Calculated properties

We ran DFT (LDA) on Pt substituting for Ir in Sr2IrCoSi2 in P-4m2 (1 in 4) (remark: doubtful: it includes the strain energy of another functional's geometry) and found that its substitutional energy is -0.08 eV.
When Hg substituting for Ga in In3GaSe4 in Pmm2, orthorhombic (site fraction 1/4) is calculated with r²SCAN+D3(BJ) (remark: doubtful), the substitutional energy is 1.32 eV.